HSE06 gives BiFeB2O6 in R-3 (remark: not the ground state) an energy of formation of -1.99 eV/atom.
LDA gives Ag2GaBSe3S in P1 a calculated band gap of 1.04 eV.